DFT results

crystal & system & theory & remark & result \\
\hline
amorphous WO$_{3}$ surface bearing 4.1 OH groups per square nanometer, a model of the native oxide on W metal & reaction O-H* + HfCl4 → O-HfCl3* + HCl at a full inhibitor layer of trimethoxy(propyl)silane (bound by Si(nPr)(OMe)3 + H* → SiC5H13O2* + CH4O; 2.0 per nm²), less one molecule per cell,, 1.46 nm² cell & r2SCAN+rVV10 & not checked against measurements; one patch of a glass that a learned potential made; other bonds change too & energy change of reaction from isolated reactants to adsorbed products -0.84 eV; net reaction energy with reactants and products at infinite separation -0.40 eV \\
bare Cu(111) & reaction Ru(dmpd)2 → C14H21Ru* + H* (by C-H scission; Ru(dmpd)2 = bis(2,4-dimethylpentadienyl)ruthenium), 1.48 nm² cell & r2SCAN+rVV10 & not checked against measurements & energy change of reaction from isolated reactants to adsorbed products -0.69 eV \\
amorphous HfO2 with 6.7 OH per nm² & reaction GaCl3 → GaCl2* + Cl*, 1.19 nm² cell & optB88-vdW//r2SCAN+rVV10 & not checked against measurements; one patch of a glass that a learned potential made; other bonds change too & energy change of reaction from isolated reactants to adsorbed products -1.87 eV \\
bare Pt(111) surface & reaction MoCl5 → MoCl4* + Cl* at a full inhibitor layer of butanethiol (bound by BuSH → C4H9S* + ½ H2; 5.4 per nm²), 1.67 nm² cell & optB88-vdW//r2SCAN+rVV10 & not checked against measurements; the inhibitors move aside, over an unknown barrier & energy change of reaction from isolated reactants to adsorbed products 1.25 eV \\
bare TiN(100) & reaction C8H18O3P* + H2 → OctPO3H2 + H* at a full inhibitor layer of octylphosphonic acid (bound by OctPO3H2 → PC8H18O3* + ½ H2; 5.0 per nm²), 1.78 nm² cell & r2SCAN+rVV10 & this method missed its lab check on layers' densities and losses & energy change of reaction from isolated reactants to adsorbed products 1.14 eV; net reaction energy with reactants and products at infinite separation 4.43 eV; energy of desorption of the volatile product 3.30 eV \\
amorphous Si$_{3}$N$_{4}$ bearing 4.3 fluorine atoms and 4.3 NH groups per square nanometer & reaction Ru(dmbd)(CO)3 → RuC9H10O3* (in which the surface's Si-N bond parts; Ru(dmbd)(CO)3 = tricarbonyl(2,3-dimethylbutadiene)ruthenium), 1.16 nm² cell & HSE06-D3(BJ)//r2SCAN+rVV10 & not checked against measurements; its edge-sharing tetrahedra may be unusually reactive; one patch of a glass that a learned potential made; the slab has a lower form & energy change of reaction from isolated reactants to adsorbed products -0.52 eV \\
OH-terminated amorphous SiO$_{2}$ (4.1 OH nm⁻²) & reaction Ir(MeCp)(chd) → Ir(MeCp)* + chd (Ir(MeCp)(chd) = (1,3-cyclohexadiene)(methylcyclopentadienyl)iridium), 1.45 nm² cell & optB88-vdW//r2SCAN+rVV10 & not checked against measurements; one patch of a glass that a learned potential made; the slab has a lower form & net reaction energy with reactants and products at infinite separation 2.74 eV; ΔE, separated reactants → separated products, annealed surface 2.31 eV \\
bare Mo(110) surface & reaction MoF6 → MoF4* + F* + F* at a full inhibitor layer of butylphosphonic acid (bound by BuPO3H2 → PC4H10O3* + ½ H2; 5.9 per nm²), 1.54 nm² cell & rev-vdW-DF2//r2SCAN+rVV10 & not checked against measurements; includes a rearrangement of the surface; the inhibitors move aside, over an unknown barrier & energy change of reaction from isolated reactants to adsorbed products 2.09 eV \\
(0001) facet of hexagonal La$_{2}$O$_{3}$ bearing 10.0 hydroxyl (OH) groups per square nanometer & reaction HfCl4 → HfCl3* + Cl* at a full inhibitor layer of butanethiol (bound by BuSH + OH* → C4H9S* + H2O; 5.8 per nm²), 1.20 nm² cell & HSE06-D3(BJ)//r2SCAN+rVV10 & not checked against measurements; includes a rearrangement of the surface; other bonds change too; the inhibitors move aside, over an unknown barrier; the slab has a lower form; the surface has many forms, and lower ones may exist & energy change of reaction from isolated reactants to adsorbed products 0.81 eV \\
(110)-oriented W with a (2×1) superstructure of O in threefold hollows (one O per two surface W atoms) & reaction [C6H6N]* + HfCl4 → Cl* + [C6H6N]HfCl3 at a full inhibitor layer of aniline (bound by aniline → C6H6N* + ½ H2; 3.5 per nm²), 1.70 nm² cell & rev-vdW-DF2//r2SCAN+rVV10 & not checked against measurements & net reaction energy with reactants and products at infinite separation 0.71 eV \\
OH-terminated amorphous Al$_{2}$O$_{3}$ (7.2 OH nm⁻²) & reaction Ru(acac)3 → Ru(acac)2* + acac* (Ru(acac)3 = tris(acetylacetonato)ruthenium), 2.22 nm² cell & rev-vdW-DF2//r2SCAN+rVV10 & not checked against measurements; one patch of a glass that a learned potential made; the slab has a lower form & energy change of reaction from isolated reactants to adsorbed products -0.18 eV \\
amorphous Ta2O5 with 4.7 OH per nm², carrying the product of O-H* + Mo(PhEt)2 → O-Mo(PhEt)(PhEt·H)* & reaction Mo(PhEt)(PhEt·H)* + H2 → MoH(PhEt)* + PhEt·H2, 1.27 nm² cell & rev-vdW-DF2//r2SCAN+rVV10 & not checked against measurements; one patch of a glass that a learned potential made; the precursor's own reaction is doubtful; the reference surface isn't in its lowest form; the slab has a lower form; the surface rearranged as it relaxed & energy change of reaction from isolated reactants to adsorbed products 0.18 eV; net reaction energy with reactants and products at infinite separation 0.21 eV; energy of desorption of the volatile product 0.03 eV \\
bare Ru(0001) surface & reaction Ru(tmm)(CO)3 → C7H5O3Ru* + H* (by C-H scission; Ru(tmm)(CO)3 = tricarbonyl(trimethylenemethane)ruthenium) at a full inhibitor layer of pinacolborane (bound by HBpin → BC6H12O2* + ½ H2; 2.5 per nm²), 1.57 nm² cell & r2SCAN+rVV10 & not checked against measurements; the inhibitors move aside, over an unknown barrier & energy change of reaction from isolated reactants to adsorbed products 0.19 eV \\
hydrogen-terminated silicon (110) surface with one H atom on each topmost Si & reaction Si-H* + GeCl4 → Si-Cl* + GeHCl3, 1.25 nm² cell & ωB97M-V//r2SCAN+rVV10 & not checked against measurements & energy change of reaction from isolated reactants to adsorbed products -0.81 eV; net reaction energy with reactants and products at infinite separation -0.43 eV; energy of desorption of the volatile product 0.38 eV \\
OH-terminated disordered RuO$_{2}$ layer on Ru(0001) at 3.8 OH/nm², modelling native ruthenium oxide & reaction O-H* + HfCp(OMe)3 → O-Hf(OMe)3* + CpH (HfCp(OMe)3 = (cyclopentadienyl)trimethoxohafnium), 1.57 nm² cell & RPBE//r2SCAN+rVV10 & not checked against measurements; its electronic state is in doubt; one patch of a glass that a learned potential made; other bonds change too & net reaction energy with reactants and products at infinite separation 0.97 eV; energy of desorption of the volatile product -0.48 eV \\
bare tetragonal W$_{2}$N(001) (β-Mo$_{2}$N structure type) & reaction MoCl5 → MoCl3* + Cl* + Cl* (in which further bonds part too), 1.46 nm² cell & r2SCAN+rVV10 & not checked against measurements; other bonds change too; the slab has a lower form & annealed-surface reaction energy, separated reactants to adsorbed products -8.47 eV \\